{"compound": "OH-terminated amorphous HfO2 (6.7 OH nm⁻²)", "system": "surface Hf atom (bonded to 6 O, and to O of the adsorbate; 3.3 Å below the adsorbate-free surface's top heavy atom) beside intact adsorbed EtOH, surface coverage 0.84 nm⁻²", "method": "HSE06 ΔSCF on r2SCAN+rVV10 geometries", "remark": "its lab check passed, but had no case like this; one small patch, and a learned potential made the glass; less sure for a transition metal in a compound", "core-level Hf 4f7/2 binding-energy shift (relative to the substrate's own line) [eV]": 0.30}